Calculated properties

| Crystal | Symmetry | Functional | Result |
|---|---|---|---|
| NaCeCu2Cl8 | P-1 | r2SCAN+U | electron effective mass for density of states calculations 5.7 m_e; effective density of states for electrons at T = 300 K 3.4e+20 cm⁻³; E(next same-spin CB) − E(lowest CB) 0.15 eV; exchange splitting between the conduction band minima of the two spin channels 0.29 eV; hole mass 9.1 m_e; density-of-states mass md* for holes 5.3 m_e |
| CaPt₄Ga₆ | P-6m2 | DFT (r2SCAN) | volume per atom 17.0 A^3/atom |